First-principles data

Ta2As2P [Cm] | HSE06 hybrid DFT (remark: doubtful: it includes the strain energy of another functional's geometry) | formation energy: -0.55 eV/atom
CdHg2ZnTe4 [I-4] | r2SCAN meta-GGA | formation energy: -0.39 eV/atom
Ba3GeAlSn2 [Imm2] | r2SCAN meta-GGA | formation energy: -0.69 eV/atom
Ba2Mg6GaSi2 [Cm] | GGA-PBEsol | formation energy: -0.23 eV/atom
C6H8Ga2O4 [P-1] | rVV10 | formation energy: -0.63 eV/atom
MgCd2ZnTe4 [R3m], R3m-ordered, unlike-pair fraction 30% | GGA-PBEsol | formation energy: -0.48 eV/atom
SrBiSeS [R3m] | RPA@r²SCAN | formation energy: -1.13 eV/atom
CsCaP [P4/nmm] | mBEEF | formation energy: -0.93 eV/atom
In3Se3S [R-3m] | r2SCAN meta-GGA | formation energy: -0.63 eV/atom
Hf2P3 [Cmcm] | GGA-PBEsol | formation energy: -0.93 eV/atom
BaCaScNbO6 [R3] | GGA-PBEsol | formation energy: -3.23 eV/atom
Ni3Ag3Sn2 [P4mm] | PET-OMat-S (machine-learned potential) (remark: doubtful: it relaxed to a cell whose proportions differ from the given one's by over 8%) | formation energy: -0.02 eV/atom
MgSbSe2I [C2/m] | GGA-PBEsol | formation energy: -0.77 eV/atom
TaMo2N3 [R32] | RPA@r²SCAN | formation energy: -0.62 eV/atom
Cr3Pd [Pm-3n] | HSE06 hybrid DFT | formation energy: 1.18 eV/atom
MgTlO6Cl [P312] | GGA-PBEsol (remark: doubtful: two programs disagree under PBEsol) | formation energy: -0.45 eV/atom